DFT results

BaNiF4 in Cmc21 by r2SCAN+U => density 5.18 g/cm³
La₂Re₂Ga₂C in C2/m, #12 by r2SCAN => density 9.75 g/cm³, energy above competing phases 33 meV/atom, cohesive energy 5.63 eV/atom, states at Fermi level 0.32 per eV per atom
BaMnSbAs in Imm2, #44 by r2SCAN => density 5.73 g/cm³, energy above competing phases 13 meV/atom, cohesive energy 3.61 eV/atom
LuBe₂Si₂ in I4/mmm, #139 by r2SCAN => density 5.84 g/cm³, cohesive energy 4.52 eV/atom, states at Fermi level 0.31 per eV per atom
barium hexafluorostannate in R3̄, #148 by r2SCAN+rVV10 => density 5.41 g/cm³, energy above competing phases -121 meV/atom, cohesive energy 4.80 eV/atom
CaSiO3 in I4/mcm by r2SCAN => density 4.24 g/cm³, energy above competing phases 194 meV/atom, cohesive energy 6.14 eV/atom [measured: CaSiO3 (wollastonite, triclinic, P-1): density 2.905 g/cm³]
BaAs3 in C2/m by r2SCAN+rVV10 => density 5.48 g/cm³, energy above competing phases -26 meV/atom, cohesive energy 3.65 eV/atom, states at Fermi level 0.06 per eV per atom
LaPd2Al2 in P4/nmm by PBEsol => density 7.00 g/cm³, states at Fermi level 0.77 per eV per atom
Rb₂CoSe₂ in Ibam, #72 by r2SCAN => density 4.05 g/cm³, energy above competing phases -51 meV/atom, cohesive energy 3.25 eV/atom
nickel gallium sulfide in P3̄m1, #164 by r2SCAN => density 3.86 g/cm³, energy above competing phases -31 meV/atom, cohesive energy 3.91 eV/atom
PrAu₅Zn in I4̄m2, #119 by r2SCAN => density 14.60 g/cm³, states at Fermi level 0.35 per eV per atom
CaMnO₂ in Fd3̄m, #227 by r2SCAN+U => density 4.29 g/cm³
SmFe₂SiC in Cmcm, #63 by PBE => density 7.35 g/cm³, energy above competing phases -22 meV/atom, states at Fermi level 0.74 per eV per atom
Ti₂CoH₈ in I4/mmm, #139 by r2SCAN => density 4.31 g/cm³, energy above competing phases 198 meV/atom, cohesive energy 3.08 eV/atom, states at Fermi level 0.22 per eV per atom
Nb(BF4)F4 in Cmcm by r2SCAN => density 3.06 g/cm³, energy above competing phases 39 meV/atom, cohesive energy 5.13 eV/atom
Zr₆CoSn₂ in P6̄2m, #189 by r2SCAN => density 7.27 g/cm³, energy above competing phases 0 meV/atom, cohesive energy 5.49 eV/atom, states at Fermi level 0.92 per eV per atom
cubic rubidium nickel fluoride in Pm3̄m, #221 by PBE => density 4.76 g/cm³, energy above competing phases 8 meV/atom, cohesive energy 3.97 eV/atom [measured: RbNiF3 (6H, P63/mmc): density 4.74 g/cm³ (powder, X-ray density, X-ray diffraction)]
cesium zinc trifluoride in R3̄m, #166 by PBE => density 4.83 g/cm³, energy above competing phases -3 meV/atom, cohesive energy 3.57 eV/atom
Th₂RuHgPb₂ in P6₃mc, #186 by r2SCAN => density 11.76 g/cm³, energy above competing phases 40 meV/atom, cohesive energy 4.41 eV/atom, states at Fermi level 0.29 per eV per atom
PbMo6S8 in R-3 by PBE => density 5.98 g/cm³, energy above competing phases 27 meV/atom, cohesive energy 5.04 eV/atom, states at Fermi level 0.77 per eV per atom [measured: density 6.18 g/cm³ (Chevrel)]
Mn3GaC in R-3m by PBE => density 7.30 g/cm³, energy above competing phases 3 meV/atom, cohesive energy 4.55 eV/atom, states at Fermi level 0.74 per eV per atom
BaFeF₄ in Cmc2₁, #36 by r2SCAN+U => density 4.88 g/cm³, energy above competing phases -4 meV/atom [measured: density 4.74 g/cm³]
Y₈Ge₃I₈ in P2/m, #10 by r2SCAN+rVV10 => density 5.09 g/cm³, cohesive energy 4.44 eV/atom, states at Fermi level 0.391 per eV per atom
CsRbSn₂ in C2/c, #15 by r2SCAN => density 4.04 g/cm³, energy above competing phases 9 meV/atom, cohesive energy 2.37 eV/atom
FeScF₆ in R3̄, #148 by r2SCAN+U => density 3.19 g/cm³, energy above competing phases 8 meV/atom
C15 LaIr₂ by r2SCAN => density 15.22 g/cm³, energy above competing phases -116 meV/atom, cohesive energy 6.84 eV/atom, states at Fermi level 0.31 per eV per atom
CoAlSi in P4/nmm, #129 by r2SCAN => density 4.63 g/cm³, energy above competing phases 122 meV/atom, cohesive energy 4.64 eV/atom, states at Fermi level 0.57 per eV per atom
MnGaAl in P4/nmm, #129 by r2SCAN => density 5.77 g/cm³, cohesive energy 3.34 eV/atom, states at Fermi level 0.324 per eV per atom
G-phase Ta₆Co₁₆Si₇ by r2SCAN => density 10.74 g/cm³, energy above competing phases -30 meV/atom, cohesive energy 5.86 eV/atom, states at Fermi level 0.70 per eV per atom
Bi₄Pt₃Se₃ in P31m, #157 by r2SCAN+rVV10 => density 10.00 g/cm³, energy above competing phases 204 meV/atom, cohesive energy 3.84 eV/atom, states at Fermi level 0.20 per eV per atom
AcFe₂P₂ in I4/mmm, #139 by r2SCAN => density 7.42 g/cm³, energy above competing phases 26 meV/atom, cohesive energy 4.79 eV/atom, states at Fermi level 0.46 per eV per atom
Sr2Ca3N6 in C2/m, no spin by r2SCAN => density 3.57 g/cm³, cohesive energy 4.22 eV/atom, states at Fermi level 0.22 per eV per atom